Calculated properties

At the r2SCAN level, an In atom (bonded to 4 O and 1 H; to 5 O without the defect; 1.83 Å from the defect) at an O vacancy holding one H (charge +1; as H on metal; the missing O was bonded to 1 In and 3 Zn; nearest metals In at 1.8 Å, Zn at 2.1 Å, Zn at 2.3 Å, Zn at 3.1 Å and Zn at 3.3 Å) in amorphous In-Zn oxide (In:Zn = 1:1) (remark: such values missed their lab check, which had only other elements; a learned potential made the glass; includes a lasting rearrangement of the glass) shows a ¹¹⁵In C_Q of 131 MHz and an asymmetry parameter η of the electric field gradient tensor of 0.76.

At the LAK on r2SCAN geometries level, a Zn atom (with a share of the trapped electrons; neighbours O at 1.99, 2.03 and 2.10 Å; nearest metal Zn at 2.64 Å; 2.45 Å from the defect) at interstitial H (charge -1; as a hydroxyl; nearest metals Zn at 2.4 Å, Zn at 2.6 Å, Zn at 2.6 Å, Zn at 2.6 Å and Zn at 2.7 Å) in amorphous gallium-zinc oxide (1:2 Ga:Zn) (remark: such values missed their lab check; a learned potential made the glass; metals trap two of the electrons, and in HSE06 such forms are almost never as stable as charge +1; includes a lasting rearrangement of the glass) shows a ⁶⁷Zn C_Q of 17.1 MHz and an asymmetry parameter η of the electric field gradient tensor of 0.09.

At the HSE06 on r2SCAN geometries level, BAs (F-43m) with O on 6.25% of the As sites (2.3×10²¹ cm⁻³) (periodic array of neutral dopants, at the undoped r2SCAN lattice, site symmetry mm2, no spin-orbit coupling) (remark: not checked against measurements; the conduction band edge is ill-defined) shows a dopant-induced shift of the lowest split conduction-band-edge level in the minority spin channel of -0.403 eV, a spectral wt. (lowest CB-edge sublevel, minority spin) of 37 %, an energy of the second-lowest minority-spin CBM-derived level relative to the undoped CBM of 0.372 eV, a share of the conduction-band-edge spectral weight in its second-lowest split component (minority spin) of 8 %, a doping-induced shift of the third-lowest level into which the conduction band edge splits, minority spin of 0.642 eV and a percentage spectral weight of the third-lowest split CBM level, minority-spin channel of 44 %.

At the optB86b-vdW level, a bilayer of GaSe-type Ga2SSe (S-Ga-Ga-Se from the bottom) in AbbA CaaC stacking (sites lettered from the bottom, anions in capitals) (remark: not checked against measurements) shows a valence-band maximum (VBM) vs. vacuum above the slab of -5.601 eV and a conduction band minimum relative to the top vacuum level of -3.939 eV.

According to HSE06 on r2SCAN geometries, a Ga atom (bonded to 5 O; 3.19 Å from the defect) at interstitial H (charge -1; as a hydroxyl; nearest metals Ga at 2.3 Å, Ga at 2.5 Å, Ga at 2.6 Å, Zn at 2.6 Å and In at 2.6 Å) in amorphous In-Ga-Zn-O (In:Ga:Zn = 2:1:2) (remark: such values missed their lab check; a learned potential made the glass; metals trap two of the electrons, and in HSE06 such forms are almost never as stable as charge +1; includes a lasting rearrangement of the glass) has a C_Q (e²qQ/h) of ⁷¹Ga of -16.6 MHz.

According to optB86b-vdW, a PtSe2-supported ZrSSe layer (S-Zr-Se upward) in AbC BaC registry (sites lettered from the bottom, anions in capitals, strained to a common lattice) (remark: not checked against measurements; sensitive to the choice of valence shells) has an E − E(AbC AcB) of -15.65 meV per unit cell and a vertical distance between the nearest atomic planes of adjacent layers of 2.994 Å.

At the r2SCAN level, Mn replacing Al in ordered Sc0.125Al0.875N [Cm] (an ordered alloy, on the 2a site with 4 N neighbours at a mean 1.91 Å) shows an unpaired electron count at charge +2 of 2, an unpaired electron count at charge +1 of 3, an unpaired electron count at charge 0 of 4, an unpaired electron count at charge -1 of 5, a Mn local moment for q = +2 (PAW sphere) of 1.96 Bohr magnetons and a Mn local moment for q = +1 (PAW sphere) of 2.82 Bohr magnetons.

According to RPBE on r2SCAN geometries, the recoil ejection of GeCl from the surface of Cl:Si0.5Ge0.5(100)-2×1 with one terminal Cl on each of the two atoms of every dimer (kick 50° from the outward normal at a random open azimuth to the group GeCl as a whole, which has 2 Ge-Ge and 1 Ge-Si bonds to the surface and whose Ge lies 2.05 Å below the highest atom, 1.22 nm² cell at 0 K) (remark: not checked against measurements) has an energy required to fully detach neutral GeCl without re-optimisation of either fragment of 4.05 eV.

At the ωB97M-V/SMD//B3LYP-D4 level, the first transition state in the aqueous cleavage of the Sc-N bond of ScF2(H2O)-NHSc(OH)2(H2O) (a cluster model of ScN) by F⁻ (3 further explicit waters, etchant at 1 mol/L, a path on which the metal first binds the new group; at this point: Sc-F forms) shows a Wiberg bond index of the Sc–N bond to the leaving group of 0.41, a partial charge on the central Sc from IAO population analysis of 1.43 e, an IAO charge on the leaving N of -1.04 e and a Wiberg bond index of the forming Sc–F bond of 0.13.

At the PBEsol on rescaled r2SCAN geometries level, the O-S pair (interstitial O and S on Ru's site) in Ru [P6_3/mmc] (96-site supercell, 3.34 Å apart, sharing no host neighbours, O beside 4 Ru) (remark: not checked against measurements; the interaction reaches far, so further shells and periodic images may matter) shows a pair binding energy (positive when binding is favorable) of 0.308 eV.

According to r2SCAN+rVV10, the band of the C-C stretch of CH bonded to two C and Hf (mixed with the bend of CH bonded to two C and Hf; C-C stretch of CH3 bonded to C; the highest in wavenumber of 3 such; 2 modes per cell) at the reacting site after the step O-H* + Hf(MeCp)2Me(OMe) → O-Hf(MeCp)2Me* + MeOH on α-cristobalite SiO2(101) with 4.9 single silanols per nm² (1.6 nm² cell) (remark: not checked against measurements; the product may have lower forms) has an infrared intensity per cell for polarization perpendicular to the surface of 1.6 km/mol.

According to r2SCAN+rVV10//rev-vdW-DF2, adsorbed CH3CH2CH3 → adsorbed CH3CH2CH2 + adsorbed H on θ-CuAl2(101) with Al/Cu termination (remark: the same calculation in rev-vdW-DF2 missed its lab check) has an activation energy from the adsorbed reactant of 1.49 eV and a saddle-point energy with respect to the gaseous reactant of 1.21 eV.

At the rev-vdW-DF2 level, the band of the bend of OH bonded to two Ir (mixed with the skeletal bend at CH bonded to two C and Ru; the lower in wavenumber of 2 such; one mode per cell) at the reacting site after the step Ru(EtCp)2 → C14H17Ru* + H* (Ru(EtCp)2 dissociates at a C-H bond of an ethyl's CH3) on iridium(111) carrying a quarter monolayer of oxygen in fcc hollows, (2×2) (1.0 nm² cell) (remark: not checked against measurements; the product may have lower forms) shows an infrared intensity per cell for polarization perpendicular to the surface of 0.2 km/mol.

According to ωB97M-V//ωB97X-D3(BJ), the gas-phase ion-pair formation e⁻ + Co(CO)2(NO)(NMe3) → Co(CO)(NO)(NMe3)⁻ + CO⁺ + e⁻ (remark: not checked against measurements; spin-contaminated) has a thermochemical threshold E_th(0 K) of 14.86 eV.

According to PBE0-D3(BJ) on r2SCAN+rVV10 geometries, the reaction Sr-O + HCl → Sr-Cl + H-O of one molecule with one Sr-O bond in amorphous SrTiO3 (at one 2.48 Å bond picked as typical, with the attacked Sr bonded to 6 O, and the leaving O to 1 Ti and 3 Sr at angles of 99°, 110° and 149° to the bond) (remark: a learned potential made the glass; the molecule falls apart with no barrier; the attacked bond doesn't fully break) has a calculated Γ–Γ gap of the periodic cell in the product configuration of 5.07 eV.

According to ωB97M-V/SMD//B3LYP-D4, the second transition state in the aqueous cleavage of the Ge-Si bond of Ge(SiH3)(OH)F-SiH3 (a cluster model of SiGe) by HF2⁻ (3 further explicit waters, etchant at 1 mol/L, associative path; at this point: Ge-Si breaks) has a Wiberg bond index of the Ge–Si bond to the leaving group of 0.12, a partial charge on the central Ge from IAO population analysis of 1.37 e and an IAO charge on the leaving Si of -0.28 e.